Simulation summary

Ca5Pd6P6 (Pmma) was studied in r²SCAN, where its compression modulus equals 97 GPa. monoclinic Rb3Ac2USe6 (No. 12) was studied in r²SCAN+rVV10, where its net magnetization equals 0.25 μ_B/atom.